Computed values

compound, space group, case, method, remark, result, lab value
Ho6Ir2Au, P-6, -, r2SCAN, -, ΔE_f -0.76 eV per atom, -
cubic sodium tetraselenophosphate, I4̄3m, -, r2SCAN+rVV10, -, magnetic moment 0.00 μB/atom, -
orthorhombic MgAlBO₄, Pnma, -, PBE0, -, calculated minimum direct band gap 9.16 eV; density ρ 3.46 g cm⁻³; signed distance to the hull of all other phases (positive above) -14 meV per atom, density = 3.49 g/cm³ (sinhalite)
tetragonal Mg-Nb-Ni-Sn compound MgNb₂Ni₃Sn₃, I4̄m2, -, r2SCAN, -, magnetic moment 0.00 μB/atom, -
Ba2TiO4, C2/m, temperature: 300, r2SCAN, -, phonon thermal conductivity along the c axis at 300 K from r2SCAN Boltzmann transport calculations 1.56 W/mK, -
orthorhombic sodium superoxide, Immm, -, r2SCAN+rVV10, the magnetic order is undecided, largest local moment 0.33 μB; saturation magnetic polarisation J_s 0.31 T; abs((N_↑ − N_↓)/(N_↑ + N_↓)) at E_F 100 %; ferromagnetic stabilization energy relative to the lowest competing magnetic order 0.2 meV per magnetic atom, -
orthorhombic CuHgSCl, Pbam, -, r2SCAN+rVV10, -, ΔE_f -0.52 eV per atom, -
tetragonal cesium thallium chloride (CsTl₄Cl₅), P4/mmm, -, HSE06, -, calculated band gap E_g 3.13 eV, -
KSiB3, R-3m, -, HSE06, -, calculated minimum direct band gap 3.26 eV, -
K2ZnGe3, P6/mmm, -, r2SCAN, -, magnetic moment 0.00 μB/atom, -
monoclinic calcium metaborate, P2₁/c, -, r2SCAN, -, magnetic moment 0.00 μB/atom, -
ThNi9Si4, I41/amd, -, r2SCAN, -, density ρ 7.88 g cm⁻³; cohesive energy (E_coh) 5.00 eV per atom; D(E_F) 0.89 per eV per atom, -